First-principles data

Compound, System, Theory, Remark, Result
a-SiO2 (4.1 F/nm²), "N atom (bonded to 2 C and Hf; N-C 1.44 to 1.46 Å, N-Hf 2.03 Å) of intact adsorbed HfCp(NMe2)3, surface coverage 0.69 nm⁻²", r2SCAN ΔSCF on r2SCAN+rVV10 geometries, "not checked against measurements; one small patch, and a learned potential made the glass; the surface is metastable, as it has a lower form", "core-level N 1s binding-energy shift (relative to N bonded to 2 C and Hf in gaseous HfCp(NMe2)3, a mean over 3 such atoms) 0.70 eV; initial-state part of the N 1s shift (relative to N bonded to 2 C and Hf in gaseous HfCp(NMe2)3, a mean over 3 such atoms) 1.33 eV; final-state (screening) part of the N 1s shift (relative to N bonded to 2 C and Hf in gaseous HfCp(NMe2)3, a mean over 3 such atoms) -0.63 eV"
monoclinic hafnia, "complex formed by N in an interstitial position and Zr substituting for Hf (N_i–Zr_Hf), charge +3, atom: N with 3 O at 1.40 to 1.44 Å, 1 Zr at 2.36 Å and 2 Hf at 2.82 to 2.85 Å, part of the defect", r2SCAN ΔSCF, such values missed their lab check, core-level N 1s binding-energy shift (relative to N on O's site at charge -1) 9.64 eV; initial-state part of the N 1s shift (relative to N on O's site at charge -1) 8.94 eV; final-state (screening) part of the N 1s shift (relative to N on O's site at charge -1) 0.70 eV
gallium nitride, "complex formed by Li substituting for Ga and Ge substituting for Ga (Li_Ga–Ge_Ga), charge -1, atom: N with 1 Ge at 1.82 Å, 2 Ga at 1.92 Å and 1 Li at 2.09 Å, 1.8 Å from the defect", PBEsol ΔSCF on r2SCAN geometries, such values missed their lab check, core-level N 1s binding-energy shift (relative to the perfect crystal) -0.68 eV
beta-silicon nitride, "Au substituting for Si (Au_Si), charge -3, atom: N with 2 Si at 1.62 Å and 1 Au at 2.46 Å, 2.5 Å from the defect", r2SCAN ΔSCF, such values missed their lab check, core-level N 1s binding-energy shift (relative to the same site in the perfect crystal) -3.70 eV; core-level N 1s binding-energy shift (relative to the mean over N's sites in the perfect crystal) -4.00 eV; initial-state part of the N 1s shift (relative to the same site in the perfect crystal) -3.43 eV; final-state (screening) part of the N 1s shift (relative to the same site in the perfect crystal) -0.27 eV